DFT results

ordered Hf0.5Zr0.5O2 [Cmmm, no. 65], F interstitial (F_i) by DD-RSH-CAM → F–Hf nearest-neighbour bond length for charge -1 2.14 Å
o-HfO2 [Pca21, no. 29], F interstitial (F_i) by DFT-HSE06 → F–Hf nearest-neighbour bond length for charge +1 2.05 Å, F–Hf nearest-neighbour bond length for charge -1 2.16 Å